Computed values

We ran MACE-MPA-0 (machine-learned potential) on cesium aluminum selenide (CsAlSe2) (space group Fd-3m, No. 227) and found that its minimum optical phonon frequency ω_min at the Γ point (imaginary modes negative) is -118.9 cm⁻¹.

We ran PBE+D3(BJ) on VAsO5 (space group Pmn21, No. 31) (-2.25% biaxial strain in the (001) plane, other dimensions held) and found that its elastic strain energy is 6.146 meV per atom and its mean in-plane normal stress in the tension-positive convention is -3.025 GPa.

We ran DFT-PBE on intermetallic Ca7Mn4Ga13 (space group Pm, No. 6) and found that its formation energy per atom is -0.3 eV/atom.

We ran r2SCANh on Sr3SiSe (space group P3m1, No. 156) (at 2 GPa) and found that its theoretical energy band gap is 1.3 eV.

We ran DFT-PBEsol on TiNb3Al2C2 (space group P-3m1) (+2% biaxial strain in the (0001) plane) and found that its average DOS within approximately ±0.4 eV of the Fermi level is 0.408 states/eV per atom.

We ran DFT-PBE on SrAl2ZrO6 (space group R32) (remark: doubtful) and found that its m_h* (harmonic average over directions) is 1.942 m_0.

When tungsten titanium oxide (WTiO4) (space group Cmmm, No. 65) (+2.25% uniaxial strain along [001], other dimensions held) is calculated with DFT (LDA), the nearest-neighbor distance averaged over all atoms is 1.966 Å, the minimum distance from W to its nearest neighbors is 1.950 Å and the largest W–ligand distance in the first coordination shell is 2.010 Å.

We ran DFT-PBEsol on CuH2N (space group I-4, No. 82) (at 2 GPa) and found that its theoretical energy band gap is 0.9 eV.

When iron niobium sulfide (FeNbS4) (space group P-6m2, No. 187) (spins ferromagnetic) is calculated with DFT-PBE, the magnetization M is 0.3 μ_B/atom.

When MgGeV2O8 (space group Amm2) is calculated with DFT (LDA), the formation energy per atom is -2.3 eV/atom.

We ran DFT-PBEsol on ZnCd2Hg3S3Te3 (space group Cm) (+0.5% biaxial strain in the (001) plane) and found that its atomic volume is 29 Å³/atom.

We ran DFT-PBE on ordered Mg0.5Zn0.5O (space group P3m1, No. 156) (-1% biaxial strain in the (0001) plane) and found that its ε_s is 8.

When Fe4RhCo3 (space group P4/mmm) (at 9 GPa) is calculated with DFT-r2SCAN, the average DOS within approximately ±0.2 eV of the Fermi level is 0.489 states/eV per atom, the spin polarization near the Fermi level is -46.86 % and the maximum local spin moment is 3.141 μB.

When WGeNi (space group I4mm, No. 107) is calculated with DFT-PBE (remark: doubtful), the average DOS within approximately ±0.2 eV of the Fermi level is 0.248 states/eV per atom.

We ran AM05 on Ca3Ag3PAs2 (space group P-6, No. 174) (remark: doubtful: it includes the strain energy of another functional's geometry) and found that its formation energy per atom is -0.8 eV/atom.

We ran PET-MAD-S 1.6 (machine-learned potential) on strontium titanium tin oxide (Sr2TiSnO6) (space group P4/mmm, No. 123) (at 4 GPa) and found that its atomic volume is 12 Å³/atom.

When nickel indium germanide (Ni4InGe) (space group P-6m2, No. 187) is calculated with BLYP (remark: doubtful: it includes the strain energy of another functional's geometry), the formation energy per atom is 0.1 eV/atom.

We ran HSE06@PBE on GeSi2 (space group Cm) (+0.75% biaxial strain in the (001) plane) and found that its theoretical energy band gap is 0.9 eV.

When indium gallium zinc oxide (InGaZnO4) (space group R3m, No. 160) (-1% uniaxial strain along [0001]) is calculated with PET-OMat-S (machine-learned potential), the elastic strain energy is 0.611 meV per atom and the uniaxial stress (tension positive) is -1.610 GPa.

We ran MACE-MPA-0 (machine-learned potential) on potassium praseodymium hydride (KPrH2) (space group P-3m1, No. 164) and found that its minimum optical phonon frequency ω_min at the Γ point (imaginary modes negative) is -43.20 cm⁻¹.

When Sc4InN5 (space group Immm) (+3% biaxial strain in the (001) plane) is calculated with DFT-r2SCAN, the atomic volume is 12 Å³/atom.

We ran DFT-PBE on yttrium cadmium selenide (Y2CdSe4) (space group P3m1, No. 156) (at 1 GPa) and found that its conduction-band effective mass is 0.80 m_0.

We ran SCAN on cubic perovskite PbTiO3 (started as Pmmm) and found that its theoretical minimum direct band gap is 2.029 eV.

When palladium silicide (PdSi2) (space group I4/mcm, No. 140) is calculated with WC, the atomic volume is 15 Å³/atom.

When titanium oxide (TiO2) (space group P42/nmc, No. 137) (on the lattice of HfO2) is calculated with DFT-PBE, the one-third of the trace of the high-frequency dielectric tensor is 8.743, the n_∞ (orientational average) is 2.957 and the optical anisotropy Δn (n_e − n_o) is -0.613. Experiment gives unstrained TiO2 (anatase, I41/amd) a refractive index of 2.52 (mean index). Experiment gives unstrained TiO2 (rutile, P42/mnm) an electronic permittivity of 7.37 (weighted mean over directions) and a size of the birefringence of 0.28 (single crystal, synthetic).

When ordered In1.5Ga0.5O3 (space group R3, No. 146) is calculated with PBE+D3(BJ), the theoretical minimum direct band gap is 1.375 eV.

We ran revPBE on gold yttrium telluride (AuYTe2) (space group P3m1, No. 156) (remark: doubtful: the gap is so narrow that the bands may be inverted) and found that its conduction-band effective mass is 0.04 m_0.

When ordered ZnS0.5Te0.5 (space group R3m, No. 160) is calculated with Stillinger-Weber (force field) (remark: without LO-TO splitting), the highest-frequency Γ mode without LO–TO splitting is 419 cm⁻¹.

We ran AM05 on Y3CCl5 (space group P-62m, No. 189) (remark: doubtful) and found that its m_h* (harmonic average over directions) is 0.538 m_0.

We ran LAK on BaO2 (space group Pnma) and found that its energy difference ΔE with respect to the I4/mmm phase is 24.26 meV per atom.

When TaSi3C2Ge2 (space group P3m1, No. 156) (at 4 GPa) is calculated with MACE-MPA-0 (machine-learned potential), the atomic volume is 14 Å³/atom.

We ran DFT-r2SCAN on NiCuAl2 (space group P4/mmm) and found that its average DOS within approximately ±0.2 eV of the Fermi level is 0.224 states/eV per atom and its average v_F is 9.332 10⁵ m/s.